{"formula": "third transition state in the aqueous cleavage of the Si-O bond of Si((CH2)3NH2)(OH)2-OSiH3 (a cluster model of a low-k film or a silane's monolayer) by HF with H3O⁺", "case": "3 further explicit waters, etchant at 1 mol/L, its parts already together, associative path; at this point: Si-O breaks", "xc": "ωB97M-V/SMD//B3LYP-D4", "Wiberg bond index of the Si–O bond to the leaving group": 0.18, "central Si atomic charge (IAO) [e]": 1.84, "leaving-oxygen IAO charge [e]": -0.88}
{"formula": "second transition state in the aqueous cleavage of the Si-O bond of Si(OH)3-OHf(OH)3 (a cluster model of a silicate of Hf) by H3PO4", "case": "3 further explicit waters, etchant at 1 mol/L, associative path; at this point: Si-O breaks", "xc": "ωB97M-V/SMD//B3LYP-D4", "Wiberg bond index of the Si–O bond to the leaving group": 0.23, "central Si atomic charge (IAO) [e]": 1.90, "leaving-oxygen IAO charge [e]": -0.80}
{"formula": "the second intermediate in the aqueous cleavage of the Si-O bond of Si(OH)3-OSi(OH)F2 (a cluster model of SiO2) by acid hydrolysis with H3O⁺", "case": "3 further explicit waters, etchant at 1 mol/L, associative path; at this point: adduct", "xc": "ωB97M-V/SMD//B3LYP-D4", "Wiberg bond index of the Si–O bond to the leaving group": 0.33, "central Si atomic charge (IAO) [e]": 1.91, "leaving-oxygen IAO charge [e]": -0.87}
{"formula": "intermediate in the aqueous cleavage of the Si-O bond of Si(OH)2F-OSi(OH)3 (a cluster model of SiO2) by water (helped by HF)", "case": "3 further explicit waters, etchant at 1 mol/L, associative path; at this point: adduct", "xc": "ωB97M-V/SMD//B3LYP-D4", "Wiberg bond index of the Si–O bond to the leaving group": 0.68, "central Si atomic charge (IAO) [e]": 1.95, "leaving-oxygen IAO charge [e]": -1.03}
{"formula": "the second intermediate in the aqueous cleavage of the Si-O bond of SiF3-OSi(CH3)3 (a cluster model of a silylated oxide or low-k film) by HF with H3O⁺", "case": "3 further explicit waters, etchant at 1 mol/L, its parts already together, associative path; at this point: adduct", "xc": "ωB97M-V/SMD//B3LYP-D4", "Wiberg bond index of the Si–O bond to the leaving group": 0.46, "central Si atomic charge (IAO) [e]": 2.08, "leaving-oxygen IAO charge [e]": -0.82}
{"formula": "third transition state in the aqueous cleavage of the Si-O bond of SiF3-OGe(OH)3 (a cluster model of SiGe's oxide) by H3PO4", "case": "3 further explicit waters, etchant at 1 mol/L, associative path; at this point: H transfer", "xc": "ωB97M-V/SMD//B3LYP-D4", "Wiberg bond index of the Si–O bond to the leaving group": 0.47, "central Si atomic charge (IAO) [e]": 1.96, "leaving-oxygen IAO charge [e]": -0.87}
{"formula": "second intermediate in the aqueous cleavage of the Si-O bond of Si(OSiH3)F2-OSiH3 (a cluster model of SiO2) by F⁻", "case": "3 further explicit waters, etchant at 1 mol/L, associative path; at this point: adduct", "xc": "ωB97M-V/SMD//B3LYP-D4", "Wiberg bond index of the Si–O bond to the leaving group": 0.60, "central Si atomic charge (IAO) [e]": 1.93, "leaving-oxygen IAO charge [e]": -1.03}
{"formula": "first transition state in the aqueous cleavage of the Si-O bond of Si(OSiH3)3-OH (a cluster model of SiO2) by HF with H3PO4", "case": "3 further explicit waters, etchant at 1 mol/L, its parts already together, associative path; at this point: Si-F forms and H transfer", "xc": "ωB97M-V/SMD//B3LYP-D4", "Wiberg bond index of the Si–O bond to the leaving group": 0.69, "central Si atomic charge (IAO) [e]": 1.90, "leaving-oxygen IAO charge [e]": -0.85, "Wiberg index of the developing Si···F bond": 0.24}
{"formula": "third intermediate in the aqueous cleavage of the Si-O bond of Si(OSiH3)2(NH2)-OSiH3 (a cluster model of silicon oxynitride) by HF with H3O⁺", "case": "3 further explicit waters, etchant at 1 mol/L, its parts already together, associative path; at this point: adduct", "xc": "ωB97M-V/SMD//B3LYP-D4", "Wiberg bond index of the Si–O bond to the leaving group": 0.39, "central Si atomic charge (IAO) [e]": 1.85, "leaving-oxygen IAO charge [e]": -0.83, "Wiberg bond order of the new Si–F bond": 0.53}
{"formula": "first intermediate in the aqueous cleavage of the Si-O bond of Si(OSiH3)2F-OSiH3 (a cluster model of SiO2) by HF with acetic acid", "case": "3 further explicit waters, etchant at 1 mol/L, its parts already together, associative path; at this point: adduct", "xc": "ωB97M-V/SMD//B3LYP-D4", "Wiberg bond index of the Si–O bond to the leaving group": 0.69, "central Si atomic charge (IAO) [e]": 1.93, "leaving-oxygen IAO charge [e]": -1.02}
{"formula": "second transition state in the aqueous cleavage of the Si-O bond of Si(OH)3-OH by F⁻", "case": "3 further explicit waters, etchant at 1 mol/L, associative path; at this point: Si-O breaks and 2 H transfers", "xc": "ωB97M-V/SMD//B3LYP-D4", "Wiberg bond index of the Si–O bond to the leaving group": 0.28, "central Si atomic charge (IAO) [e]": 1.93, "leaving-oxygen IAO charge [e]": -0.79}
{"formula": "first transition state in the aqueous cleavage of the Si-O bond of Si(OH)3-OSiH3 (a cluster model of SiO2) by water (helped by ethylenediamine)", "case": "3 further explicit waters, etchant at 1 mol/L, associative path; at this point: Si-O forms and 2 H transfers", "xc": "ωB97M-V/SMD//B3LYP-D4", "Wiberg bond index of the Si–O bond to the leaving group": 0.61, "central Si atomic charge (IAO) [e]": 1.86, "leaving-oxygen IAO charge [e]": -1.03, "Wiberg index of the developing Si···O bond": 0.29}
{"formula": "second intermediate in the aqueous cleavage of the Si-O bond of SiF3-OSi(OSiH3)3 (a cluster model of SiO2) by water", "case": "3 further explicit waters, in pure water, associative path; at this point: adduct", "xc": "ωB97M-V/SMD//B3LYP-D4", "Wiberg bond index of the Si–O bond to the leaving group": 0.66, "central Si atomic charge (IAO) [e]": 2.00, "leaving-oxygen IAO charge [e]": -1.02}
{"formula": "fourth transition state in the aqueous cleavage of the Si-O bond of Si(NHSiH3)(OSiH3)(OH)-OSiH3 (a cluster model of silicon oxynitride) by acid hydrolysis with H3O⁺", "case": "3 further explicit waters, etchant at 1 mol/L, associative path; at this point: Si-O breaks", "xc": "ωB97M-V/SMD//B3LYP-D4", "Wiberg bond index of the Si–O bond to the leaving group": 0.16, "central Si atomic charge (IAO) [e]": 1.88, "leaving-oxygen IAO charge [e]": -0.86}
{"formula": "third transition state in the aqueous cleavage of the Si-O bond of Si(OH)3-OCH3 (a cluster model of deposited SiO2) by HF", "case": "3 further explicit waters, etchant at 1 mol/L, associative path; at this point: Si-O breaks", "xc": "ωB97M-V/SMD//B3LYP-D4", "Wiberg bond index of the Si–O bond to the leaving group": 0.24, "central Si atomic charge (IAO) [e]": 1.95, "leaving-oxygen IAO charge [e]": -0.59}
{"formula": "intermediate state in Si-O bond cleavage by H2F3⁻(aq) in SiO2 represented by the cluster Si(OH)2F-OSiH3", "case": "3 further explicit waters, etchant at 1 mol/L, associative path; at this point: adduct", "xc": "ωB97M-V/SMD//B3LYP-D4", "Wiberg bond index of the Si–O bond to the leaving group": 0.67, "central Si atomic charge (IAO) [e]": 1.95, "leaving-oxygen IAO charge [e]": -1.03}